* Si [Fd-3m], Zr on Si's site at the Frank partial of interstitial type, Burgers vector 1/3⟨111⟩, line along ⟨110⟩, fault plane (111), core structure: 5/7 ring, with every atom fourfold, one defect per 15.4 Å of line: HSE06 on r²SCAN geometries (remark: not checked against measurements) most stable charge state at the dislocation core with the Fermi level at mid-gap 0.00 e, lowest-formation-energy charge state in the bulk crystal, E_F at midgap 0.00 e, +1/0 charge-state transition energy at the dislocation core, referenced to the bulk valence band edge 0.25 eV
* cubic SiC [F-43m], F_i at the 30° C-core Shockley partial, Burgers vector 1/6⟨112⟩, line along ⟨110⟩, glide plane (111), core structure: glide set, with its core atoms paired along the line, one defect per 12.3 Å of line: HSE06 on r²SCAN geometries (remark: not checked against measurements) most stable charge state at the dislocation core with the Fermi level at mid-gap -1 e, lowest-formation-energy charge state in the bulk crystal, E_F at midgap 1 e, +1/0 charge-state transition energy at the dislocation core, referenced to the bulk valence band edge 0.84 eV, 0/-1 charge-state transition energy at the dislocation core, referenced to the bulk valence band edge 0.90 eV, charge transition level ε(+1/-1) in the bulk, relative to the VBM 1.15 eV